Calculated properties

At the HSE06 hybrid DFT level, a Na_C center in diamond (carbon) (charge -1, spin 1, about C2v symmetry, nucleus: C with 3 C at 1.47 Å and 1 Na at 1.93 Å, 3.09 Å from the atom with the most spin, mean of 2 alike) shows an A(¹³C) principal value (smallest in magnitude) of 5.00 MHz, an intermediate-magnitude principal value of the ¹³C hyperfine tensor of 5.18 MHz, a ¹³C hyperfine principal value Azz (largest in magnitude) of 27.6 MHz and a part of the ¹³C hyperfine constant a_iso due to core-electron spin polarization of -8.53 MHz.
According to HSE06 hybrid DFT, a Tc_Si center in 4H-carborundum [P6_3mc, No. 186] (4H polytype, charge 0, spin 1/2, on the quasi-cubic site of Si, about C1 symmetry, nucleus: C with 3 Si at 1.87 to 1.88 Å and 1 Tc at 2.04 Å, 2.04 Å from the atom with the most spin) has an A(¹³C) principal value (smallest in magnitude) of -10.9 MHz, an intermediate-magnitude principal value of the ¹³C hyperfine tensor of -15.6 MHz, a ¹³C hyperfine principal value Azz (largest in magnitude) of -16.5 MHz and a part of the ¹³C hyperfine constant a_iso due to core-electron spin polarization of 0.56 MHz.